Simulation summary

crystal, symmetry, case, theory, remark, formation energy [eV]
B4P2AsSb, #115, "B_P (q = 0) defect, supercell size: 32 atoms, reference: pure elements", PET-OMat-S (machine-learned potential), -, 2.4
Mo3VS5Se3, #156, "v_Mo (q = 0) defect (site 3 of 3), supercell size: 36 atoms, reference: pure elements", rVV10, -, 5.0
URuGa, #157, "V_Ru (q = 0) defect (next to 3 Ga and 6 U), supercell size: 27 atoms, reference: pure elements", MACE-MPA-0 (machine-learned potential), -, 1.6
CdIn2SeTe3, #1, "V_In (q = 0) defect (site 1 of 2), supercell size: 35 atoms, reference: pure elements", optB88-vdW, doubtful: it includes the strain energy of another functional's geometry, 2.7